Calculated properties

formula  symmetry  system  theory  remark  result
ordered PtS₀.₅Se₁.₅  Pm  antimony-for-platinum substitution (Sb_Pt) (next to 2 S and 4 Se), substituted fraction x = 1/8  rev-vdW-DF2  -  density of states within about 0.4 eV of the Fermi energy 0.269 states/eV per atom
bcc indium  -  -  LDA  -  density of states within about 0.4 eV of the Fermi energy 0.456 states/eV per atom; C11 42.48 GPa; C12 48.31 GPa; C44 7.47 GPa
Fe4Co2NiPd  Pmma  -  optB88-vdW  -  density of states within about 0.4 eV of the Fermi energy 1.117 states/eV per atom; spin polarization near the Fermi level -36.46 %; highest spin magnetic moment among all atomic sites 2.652 μ_B
silver  R-3m  substitutional gold (Au_Ag) (site 1 of 2), 3.7% Au doping  GGA-PBEsol  -  density of states within about 0.4 eV of the Fermi energy 0.260 states/eV per atom
tungsten mononitride  P3m1  carbon-for-nitrogen substitution (C_N), +1.2% (0001) epitaxial strain, dopant fraction 1/18  GGA-PBE  -  density of states within about 0.4 eV of the Fermi energy 0.514 states/eV per atom
SnAg₆Sb  Pmm2  -  AM05  -  density of states within about 0.4 eV of the Fermi energy 0.268 states/eV per atom
W₃Ge₂Si₄  C2/m  aluminum-for-silicon substitution (Al_Si) (next to 2 Ge, 3 Si and 5 W), substituted fraction x = 1/12  LDA  -  density of states within about 0.4 eV of the Fermi energy 0.211 states/eV per atom
IrTiSi₂  P2₁/m  neutral titanium-on-silicon antisite defect (Ti_Si) (6-fold site), calculated in a cell of 32 atoms  GGA-PBE  -  density of states within about 0.4 eV of the Fermi energy 0.546 states/eV per atom
Ti3WCN  C2  -  PBE+rVV10L  -  density of states within about 0.4 eV of the Fermi energy 0.513 states/eV per atom
Ti₂ZrN₃  P-3m1  molybdenum-for-titanium substitution (Mo_Ti), substituted fraction x = 1/8  vdW-DF-cx  -  density of states within about 0.4 eV of the Fermi energy 0.392 states/eV per atom
ordered IrSi₀.₂₅Ge₀.₇₅  R3  -  GGA-PBEsol  -  density of states within about 0.4 eV of the Fermi energy 0.202 states/eV per atom
pyrite-type palladium diselenide  -  gold-for-palladium substitution (Au_Pd), substituted fraction x = 1/8  PW91  -  density of states within about 0.4 eV of the Fermi energy 0.549 states/eV per atom
BiRu₃Hf₃As₂  P3  -  LDA  -  density of states within about 0.4 eV of the Fermi energy 0.487 states/eV per atom
WZr₄C₅  R-3m  neutral hydrogen interstitial (Hᵢ), calculated in a cell of 30 atoms  r²SCAN  -  density of states within about 0.4 eV of the Fermi energy 0.164 states/eV per atom
cubic Laves phase Zn₂Hf  -  -  PW91  doubtful  density of states within about 0.4 eV of the Fermi energy 0.911 states/eV per atom
ordered Si₁.₅Ge₀.₅C  I-4m2  nitrogen-for-carbon substitution (N_C), substituted fraction x = 1/10  r²SCAN  -  density of states within about 0.4 eV of the Fermi energy 0.163 states/eV per atom
rock-salt hafnium nitride  -  neutral boron interstitial (Bᵢ), calculated in a cell of 54 atoms  optB88-vdW  -  density of states within about 0.4 eV of the Fermi energy 0.261 states/eV per atom
rock-salt tin arsenide  Fm-3m  -  GGA-PBEsol  doubtful  density of states within about 0.4 eV of the Fermi energy 0.361 states/eV per atom
ScNbGa2Sb2  Pm  -  GGA-PBE  -  density of states within about 0.4 eV of the Fermi energy 0.425 states/eV per atom
TaVO₄  Cmmm  -  revTPSS  -  density of states within about 0.4 eV of the Fermi energy 0.416 states/eV per atom; spin polarization near the Fermi level 91.65 %; highest spin magnetic moment among all atomic sites 1.767 μ_B
MoTiS₃Se  P3m1  -  LDA  doubtful  density of states within about 0.4 eV of the Fermi energy 0.270 states/eV per atom
sulfur  Pm-3m  -  GGA-PBE  -  density of states within about 0.4 eV of the Fermi energy 0.503 states/eV per atom
ordered Ta₀.₂₅Nb₀.₇₅N  P-6m2  -  r²SCAN  -  density of states within about 0.4 eV of the Fermi energy 0.083 states/eV per atom
NiPdCo  P3m1  -  GGA-PBE  -  density of states within about 0.4 eV of the Fermi energy 1.174 states/eV per atom; spin polarization near the Fermi level -65.98 %; highest spin magnetic moment among all atomic sites 1.862 μ_B